Simulation summary

r2SCAN+U predicts that MnMg30CaO32 (P4/mmm) has a net magnetization of 0.1 μ_B/atom.